DFT results

compound; system; theory; remark; ΔBE(Zr 3d5/2) vs. the substrate peak [eV]; initial-state Zr 3d5/2 chemical shift referenced to the substrate signal [eV]; Zr 3d5/2 XPS shift due to final-state effects, measured from the substrate's own peak [eV]
hydroxylated monoclinic ZrO2(-111), with 4.5 bridging OH per nm²; "surface Zr atom (bonded to 6 O, and to Cl of the adsorbate; 1.5 Å below the adsorbate-free surface's top heavy atom) beside reacted SiH2Cl2 (split into SiH2 (on O) and 2 × Cl (on Zr)), coverage 0.75 per nm²"; r²SCAN ΔSCF on r²SCAN+rVV10 geometries; "its lab check passed, but had no case like this; other products may be lower; less sure for a transition metal in a compound"; -0.21; -0.27; 0.06